DFT results

crystal  system  functional  remark  result
amorphous Si51Al39Zr10 oxynitride with 39% N  -  r2SCAN+rVV10  a learned potential made the glass  vibrational specific heat (harmonic, T = 100 K) 0.201 J/g·K; vibrational specific heat (harmonic, T = 150 K) 0.347 J/g·K; vibrational specific heat (harmonic, T = 200 K) 0.476 J/g·K; vibrational specific heat (harmonic, T = 250 K) 0.585 J/g·K; vibrational specific heat (harmonic, T = 300 K) 0.674 J/g·K; vibrational specific heat (harmonic, T = 400 K) 0.803 J/g·K
amorphous hafnium aluminum oxynitride (Al/(Hf+Al) = 0.36, N/(N+O) = 0.12)  -  r2SCAN  a learned potential made the glass  static relative permittivity 16.048
amorphous Zr0.81Ti0.19Ox  -  r2SCAN+rVV10  a learned potential made the glass  vibrational specific heat (harmonic, T = 100 K) 0.182 J/g·K; vibrational specific heat (harmonic, T = 150 K) 0.293 J/g·K; vibrational specific heat (harmonic, T = 200 K) 0.379 J/g·K; vibrational specific heat (harmonic, T = 250 K) 0.443 J/g·K; vibrational specific heat (harmonic, T = 300 K) 0.489 J/g·K; vibrational specific heat (harmonic, T = 400 K) 0.547 J/g·K
amorphous Al0.43Ti0.36Hf0.21O1.78  -  r2SCAN+rVV10  a learned potential made the glass  density d 5.14 g/cm3
amorphous O-Si (33.3 at.% Si, balance O)  Sr replacing Si, site average  HSE06  this method failed its lab check; a learned potential made the glass; HSE06 spreads holes too much in silica  charge-state transition level (0/-) referenced to the VBM 3.80 eV; charge-state transition level (0/-) under the CBM 3.70 eV; charge-state transition level (-/2-) referenced to the VBM 3.88 eV; charge-state transition level (-/2-) under the CBM 3.61 eV; charge-state transition level (0/2-) referenced to the VBM 3.84 eV; charge-state transition level (0/2-) under the CBM 3.65 eV
amorphous O-La (40 at.% La, balance O)  Ge replacing La  HSE06  this method failed its lab check; a learned potential made the glass  standard deviation of the (+1/0) charge transition level above the VBM across sites 0.13 eV; standard deviation of the (0/-1) charge transition level above the VBM across sites 0.19 eV; standard deviation of the (+1/-1) charge transition level above the VBM across sites 0.15 eV
amorphous silicon zirconium oxynitride (Zr/(Si+Zr) = 0.14, N/(N+O) = 0.56)  -  r2SCAN+rVV10  a learned potential made the glass  density d 3.17 g/cm3
amorphous Hf2Si2O5N2  Ga on Si's site, mean over sites  HSE06  this method missed its lab check in oxides; a learned potential made the glass; only 1 of 6 sites gave a value  unrelaxed charge transition level from E_VBM, -2 → -1 in the -2 geometry 2.09 eV; E_CBM − ε_vert(-2→-1) 2.22 eV